compound  system  method  remark  stable charge state q [e]
isolated Rh atom dissolved interstitially in a-C:H (H atomic fraction 36%)  E<sub>F</sub> = E<sub>CBM</sub> − E<sub>g</sub>/2  r2SCAN+rVV10 on r2SCAN geometries  not checked against measurements; the glass is a bond-switching model  0.00